Computed values

YZrN₂ [R3̄m, rhombohedral], dilute O solute by r2SCAN meta-GGA -> solution energy of O on the N site -5.71 eV, heat of solution of oxygen on the nitrogen sublattice at the solubility limit 0.63 eV, volume change per O atom substituting for N -0.2 Å3
Sm₅ZrN₆ [P6₃/mmc, hexagonal], dilute O solute by r2SCAN meta-GGA -> solution energy of O on the N site -7.30 eV, heat of solution of oxygen on the nitrogen sublattice at the solubility limit -0.37 eV, volume change per O atom substituting for N -2.4 Å3
CeSmN₂ [R3̄m, rhombohedral], dilute O solute by r2SCAN meta-GGA -> solution energy of O on the N site -6.53 eV, heat of solution of oxygen on the nitrogen sublattice at the solubility limit 0.03 eV, volume change per O atom substituting for N -0.3 Å3
Lu₅W₂N₅ [I4/mmm, tetragonal], dilute O solute by r2SCAN meta-GGA -> solution energy of O on the N site -6.97 eV, heat of solution of oxygen on the nitrogen sublattice at the solubility limit -0.19 eV, volume change per O atom substituting for N -1.5 Å3
Hf₂GeN [P6₃/mmc, hexagonal], dilute O solute by r2SCAN meta-GGA -> solution energy of O on the N site -3.02 eV, heat of solution of oxygen on the nitrogen sublattice at the solubility limit 2.02 eV, volume change per O atom substituting for N -1.0 Å3
Sc₂MgN [R3̄m, rhombohedral], dilute O solute by r2SCAN meta-GGA -> solution energy of O on the N site -6.73 eV, heat of solution of oxygen on the nitrogen sublattice at the solubility limit 0.28 eV, volume change per O atom substituting for N -1.9 Å3
Lu3Hf2N4 [C2/m], dilute O solute by r2SCAN meta-GGA -> solution energy of O on the N site -5.71 eV, heat of solution of oxygen on the nitrogen sublattice at the solubility limit 0.95 eV, volume change per O atom substituting for N -0.8 Å3
ScHf₂N [R3̄m, rhombohedral], dilute O solute by r2SCAN meta-GGA -> solution energy of O on the N site -7.58 eV, heat of solution of oxygen on the nitrogen sublattice at the solubility limit -0.57 eV, volume change per O atom substituting for N -2.3 Å3
CaY₄N₄ [R3m, rhombohedral], dilute O solute by r2SCAN meta-GGA -> solution energy of O on the N site -7.42 eV, heat of solution of oxygen on the nitrogen sublattice at the solubility limit -0.48 eV, volume change per O atom substituting for N -4.2 Å3
Y₆Hf₅N₉ [R3̄m, rhombohedral], dilute O solute by r2SCAN meta-GGA -> solution energy of O on the N site -6.61 eV, heat of solution of oxygen on the nitrogen sublattice at the solubility limit 0.00 eV
Lu₅Ta₂N₅ [I4/mmm, tetragonal], dilute O solute by r2SCAN meta-GGA -> solution energy of O on the N site -6.78 eV, heat of solution of oxygen on the nitrogen sublattice at the solubility limit 0.00 eV, volume change per O atom substituting for N -2.0 Å3
Sc₅Ti₄N₇ [Cm, monoclinic], dilute O solute by r2SCAN meta-GGA -> solution energy of O on the N site -6.84 eV, heat of solution of oxygen on the nitrogen sublattice at the solubility limit 0.17 eV, volume change per O atom substituting for N -1.5 Å3
Er₃WN₃ [P4/nmm, tetragonal], dilute O solute by r2SCAN meta-GGA -> solution energy of O on the N site -7.30 eV, heat of solution of oxygen on the nitrogen sublattice at the solubility limit -0.19 eV, volume change per O atom substituting for N -2.4 Å3
Mg2Ti3Ta4N9 [R-3m], dilute O solute by r2SCAN meta-GGA -> solution energy of O on the N site -7.82 eV, heat of solution of oxygen on the nitrogen sublattice at the solubility limit -2.21 eV, volume change per O atom substituting for N -2.6 Å3
Zr₁₅N₁₆ [Im3̄m, cubic], dilute O solute by r2SCAN meta-GGA -> solution energy of O on the N site -2.99 eV, heat of solution of oxygen on the nitrogen sublattice at the solubility limit 1.22 eV, volume change per O atom substituting for N 0.2 Å3
Lu₂HfN₃ [P3̄m1, trigonal], dilute O solute by r2SCAN meta-GGA -> solution energy of O on the N site -5.77 eV, heat of solution of oxygen on the nitrogen sublattice at the solubility limit 0.27 eV, volume change per O atom substituting for N -1.0 Å3
Ta₂GaN [P6₃/mmc, hexagonal], dilute O solute by r2SCAN meta-GGA -> solution energy of O on the N site -2.80 eV, heat of solution of oxygen on the nitrogen sublattice at the solubility limit 1.31 eV, volume change per O atom substituting for N 0.3 Å3
Hf4SiN3 [P63/mmc], dilute O solute by r2SCAN meta-GGA -> solution energy of O on the N site -3.87 eV, heat of solution of oxygen on the nitrogen sublattice at the solubility limit 1.37 eV, volume change per O atom substituting for N 1.3 Å3
ScTa₂N [I4/mmm, tetragonal], dilute O solute by r2SCAN meta-GGA -> solution energy of O on the N site -6.56 eV, heat of solution of oxygen on the nitrogen sublattice at the solubility limit 0.45 eV, volume change per O atom substituting for N -1.1 Å3
TaWN [P4/nmm, tetragonal], dilute O solute by r2SCAN meta-GGA -> solution energy of O on the N site -3.08 eV, heat of solution of oxygen on the nitrogen sublattice at the solubility limit 1.07 eV, volume change per O atom substituting for N 0.8 Å3
Sc₂TaN₃ [P6₃/mmc, hexagonal], dilute O solute by r2SCAN meta-GGA -> solution energy of O on the N site -5.33 eV, heat of solution of oxygen on the nitrogen sublattice at the solubility limit 0.35 eV, volume change per O atom substituting for N -0.5 Å3
Ti₄SiN₃ [P6₃/mmc, hexagonal], dilute O solute by r2SCAN meta-GGA -> solution energy of O on the N site -4.29 eV, heat of solution of oxygen on the nitrogen sublattice at the solubility limit 0.22 eV, volume change per O atom substituting for N 0.7 Å3
LiTiTa3N5 [C2], dilute O solute by r2SCAN meta-GGA -> solution energy of O on the N site -5.34 eV, heat of solution of oxygen on the nitrogen sublattice at the solubility limit -0.27 eV, volume change per O atom substituting for N -0.9 Å3
Ti2W3N5 [Ama2], dilute O solute by r2SCAN meta-GGA -> solution energy of O on the N site -1.31 eV, heat of solution of oxygen on the nitrogen sublattice at the solubility limit 2.22 eV, volume change per O atom substituting for N 0.8 Å3